Calculated properties

C [Fd-3m], holes; PBEsol on HSE06 bands+SOC; density of states mass of all valleys at 300 K 1.2 m_e; effective density of states at 300 K 3.1 ×10¹⁹ per cm³; modelled Seebeck coefficient at 1e18 per cm3 at 300 K 480 μV/K; modelled highest power factor at 300 K 420 μW/(cm K²); electronic permittivity 5.30; static permittivity 5.3
tetragonal yttrium dicarbide; r2SCAN; highest phonon energy 210 meV
MgCN2 (magnesium cyanamide) [No. 122]; r2SCAN; mean on site force constant (Mg) 174 N/m; mean on site force constant (C) 914 N/m; mean on site force constant (N) 538 N/m
As2NiO6 [No. 162], at 600 K; r2SCAN+U; median free path (heat carriers) 22 nm; median speed (heat carriers) 4.0 km/s; median lifetime (heat carriers) 5.2 ps
CrF6KRb2 [No. 87]; r2SCAN+U; mean phonon frequency (Rb) 77 cm-1; mean phonon frequency (K) 156 cm-1; mean phonon frequency (Cr) 342 cm-1; mean phonon frequency (F) 263 cm-1
AlBiCa2O6 [No. 14], at 300 K; r2SCAN; lattice thermal conductivity within one 100 nm grain (a) 3.2 W/(m K); lattice thermal conductivity within one 100 nm grain (b) 3.3 W/(m K); lattice thermal conductivity within one 100 nm grain (c) 3.2 W/(m K)
CoGaMgO4 [No. 91]; r2SCAN+U; rms displacement along one axis at 0 K (Mg) 0.046 Å; rms displacement along one axis at 0 K (Co) 0.032 Å; rms displacement along one axis at 0 K (Ga) 0.034 Å; rms displacement along one axis at 0 K (O) 0.049 Å
Li2TaNbO6 [R3]; r2SCAN; band gap's slope at 300 K -1.03 meV/K; band gap's zero point shift -684 meV; band gap's shift at 300 K -858 meV; band gap's change from 0 to 300 K -174 meV; mean electronic permittivity 4.80
FeP3 [No. 2], hole-type charge carriers; r2SCAN+SOC (remark: The undoped crystal's own electrons and holes change the coefficient by 10 μV/K or more up to 10¹⁸ per cm³ at 600 K and up to 10¹⁹ at 900 K, and the second set's often at heavier doping and lower temperature too. Those values, of which some even have their sign reversed, hang on the gap, and on giving electrons and holes the same relaxation time. r2SCAN usually makes a gap too narrow); Seebeck coefficient at 300 K (doping 1e+18 per cm³) 642 μV/K; Seebeck coefficient at 300 K (doping 1e+19 per cm³) 445 μV/K; Seebeck coefficient at 300 K (doping 1e+20 per cm³) 252 μV/K; Seebeck coefficient at 300 K (doping 1e+21 per cm³) 88 μV/K
BiAlO3 [Pmc21]; r2SCAN; electronic permittivity 5.07; ionic permittivity 39.8; refractive index 2.25; birefringence 0.197; reflectance below the gap 0.148; electronic polarisability 8.04 Å³ per formula unit
Br4STl6 [No. 128]; r2SCAN+rVV10 and r2SCAN; strongest infrared line 70 cm-1; strongest infrared line's intensity 647 km/mol; total infrared intensity 2221 km/mol; highest polar longitudinal frequency 222 cm-1
CuGeSe7Y3 [No. 173]; r2SCAN; volume 23.5 Å³ per atom
CaGaF5 [C2/c]; r2SCAN; rms displacement at 298 K (F, a) 0.142 Å; rms displacement at 298 K (F, b) 0.134 Å; rms displacement at 298 K (F, c) 0.141 Å
F6MgMnV [No. 102]; r2SCAN+U and HSE06; electronic permittivity 2.20; ionic permittivity 3.24; refractive index 1.48; birefringence 0.027; reflectance below the gap 0.038; electronic polarisability 7.48 Å³ per formula unit
CaO6RhSr2 [No. 14], at 300 K; r2SCAN; lattice thermal conductivity 2.4 W/(m K); isotopically pure lattice thermal conductivity 2.4 W/(m K); lattice thermal conductivity in 100 nm grains 1.9 W/(m K); lattice thermal diffusivity 0.97 mm²/s; isochoric heat capacity 2.47 MJ/(m³ K); heat capacity weighted anharmonic linewidth percent of frequency 3.4
BeSe2Zn [No. 33]; r2SCAN; static dielectric constant 8.6